Computed values

hybrid DFT (HSE06) predicts that cesium hydrogen difluoride (CsHF2) (P63/mmc) has a bulk modulus of 16 GPa.